DFT results

With r2SCAN ΔSCF on r2SCAN+rVV10 geometries, we obtain for a surface Ru atom (bonded to 4 H and 9 Ru, and to Si of the adsorbate; 0.3 Å above the adsorbate-free surface's top heavy atom; one of 2 alike) beside intact adsorbed SiH2(NHtBu)2 on Ru(0001) slab with H adatoms in threefold fcc sites at full monolayer coverage (surface coverage 0.63 nm⁻²) (remark: its lab check passed, but had no case like this; at best metastable, as a reacted form is lower) a BE(Ru 3d5/2) relative to the Fermi edge with single-line experimental calibration of 279.96 eV, a Ru 3d5/2 CLS relative to the substrate component of -0.04 eV, an initial-state contribution to the Ru 3d5/2 core-level shift relative to the substrate peak of -0.17 eV and a final-state contribution to the Ru 3d5/2 core-level shift relative to the substrate peak of 0.13 eV.